Q: What does HSE06 hybrid DFT give for rhodium at the tin position in rutile tin dioxide (charge 0, spin 1/2, about D2h symmetry, nucleus: Sn with 6 O at 2.05 to 2.10 Å, 3.7 Å from the atom with the most spin, mean of 4 alike) (remark: the isotropic part lacks core polarization)?
A: The principal ¹¹⁹Sn hyperfine coupling constant of smallest magnitude is 30.5 MHz, the ¹¹⁹Sn HFC tensor principal value (second largest in magnitude) is 30.8 MHz and the largest-magnitude principal value of the ¹¹⁹Sn hyperfine tensor is 33.4 MHz.